We ran HSE06 on a thin (10-10)-oriented layer of AlAs (~14 Å thick) and found that its theoretical band gap is 2.15 eV.